r²SCAN+rVV10 shifted to the HSE06 gap run on MgGa2Br8 (C2/m) finished: index of refraction for b-polarized light (589 nm) = 1.85, RI at 589 nm (vibration direction 43° from a) = 1.91, n (λ = 589 nm, E at 41° to c) = 1.92
r²SCAN shifted to the HSE06 gap run on KNa2AuO2 (Pnnm) finished: na(589 nm) = 1.94, index of refraction for b-polarized light (589 nm) = 1.97, refractive index n in the crystallographic c direction at λ = 589 nm = 1.87
r²SCAN+rVV10 shifted to the HSE06 gap run on CsInThCl6 (P-31c) finished: refractive index perpendicular to the c axis at 589 nm = 1.76, refractive index n in the crystallographic c direction at λ = 589 nm = 1.70
r²SCAN+U+rVV10 shifted to the HSE06 gap run on ordered TiI0.5BrCl0.5 (Pmn2_1) finished: na(589 nm) = 2.14, index of refraction for b-polarized light (589 nm) = 2.07, refractive index n in the crystallographic c direction at λ = 589 nm = 1.98
r²SCAN+rVV10 shifted to the HSE06 gap run on In2AlAsSe3 (Cm) finished: index of refraction for b-polarized light (589 nm) = 2.88, na(589 nm) = 2.97, refractive index n for 589 nm light polarised normal to (001) = 3.16
r²SCAN+U shifted to the HSE06 gap run on CsLiUBr6 (P-31c) finished: refractive index perpendicular to the c axis at 589 nm = 1.74, refractive index n in the crystallographic c direction at λ = 589 nm = 1.72
r²SCAN shifted to the HSE06 gap run on RbNpSbO6 (Imma) finished: na(589 nm) = 2.03, index of refraction for b-polarized light (589 nm) = 2.06, refractive index n in the crystallographic c direction at λ = 589 nm = 2.02
r²SCAN+rVV10 shifted to the HSE06 gap run on InNpCl5 (C2/c) finished: n (λ = 589 nm, E at 17° to c) = 1.96, index of refraction for b-polarized light (589 nm) = 2.07, RI at 589 nm (vibration direction 41° from a) = 2.12